When tricarbonyl(1,3-cyclohexadiene)ruthenium adsorbed on a full inhibitor layer of 3-hexyne (bound by hexyne → C6H9* + ½ H2; 2.8 per nm²) on bare TiN(100) slab (1.78 nm² cell) is calculated with transition-state theory on optB88-vdW//r²SCAN+rVV10 (remark: not checked against measurements; with estimated vibrations), the log10 of the rate constant of molecular desorption in s⁻¹ (150 °C) is 11.4.
We ran transition-state theory on optB88-vdW//r²SCAN+rVV10 on tricarbonyl(trimethylenemethane)ruthenium adsorbed on a full inhibitor layer of butyltrihydroxysilane (bound by Si(nBu)(OH)3 → SiC4H11O3* + ½ H2; 5.1 per nm²), less one molecule per cell, on Ru(0001) (clean surface) (1.57 nm² cell) (remark: not checked against measurements; the reference layer relaxed to a lower form; with estimated vibrations) and found that its log10 of the rate constant of molecular desorption in s⁻¹ (150 °C) is 10.5, its log10 of the rate constant of molecular desorption in s⁻¹ (250 °C) is 11.9 and its log10 of the rate constant of molecular desorption in s⁻¹ (350 °C) is 12.8.
When methoxo(methyl)bis(methylcyclopentadienyl)hafnium adsorbed on amorphous SiO2 with 4.1 F per nm² (1.45 nm² cell) is calculated with transition-state theory on r²SCAN+rVV10 (remark: not checked against measurements; one patch of a glass that a learned potential made; the adsorbed molecule has a nearly broken bond; the slab has a lower form), the log10 of the rate constant of molecular desorption in s⁻¹ (150 °C) is 12.2.
When HfCl4 adsorbed on a full inhibitor layer of (tert-butyl)(dimethylamino)dimethylsilane (bound by SiMe2(tBu)(NMe2) → SiC8H20N* + ½ H2; 2.0 per nm²) on W(110) (clean surface) (1.48 nm² cell) is calculated with transition-state theory on rev-vdW-DF2//r²SCAN+rVV10 (remark: not checked against measurements; it binds more strongly between the inhibitors; rates may be too high at low temperature; with estimated vibrations), the log10 of the rate constant of molecular desorption in s⁻¹ (150 °C) is 12.5.
When tricarbonyl(trimethylenemethane)ruthenium adsorbed on HfO2(-111) (monoclinic, chlorinated, terminal Cl 2.3/nm², bridging Cl 6.9/nm²) (1.31 nm² cell) is calculated with transition-state theory on r²SCAN+rVV10 (remark: not checked against measurements; includes the strain of a crowded layer), the log10 of the rate constant of molecular desorption in s⁻¹ (150 °C) is 12.1.
We ran transition-state theory on optB88-vdW//r²SCAN+rVV10 on bis(cyclopentadienyl)dimethylhafnium adsorbed on a full inhibitor layer of acetic acid (bound by AcOH → C2H3O2* + ½ H2; 6.7 per nm²) on bare Cu(111) (1.48 nm² cell) (remark: not checked against measurements; with estimated vibrations) and found that its log10 of the rate constant of molecular desorption in s⁻¹ (150 °C) is 12.1.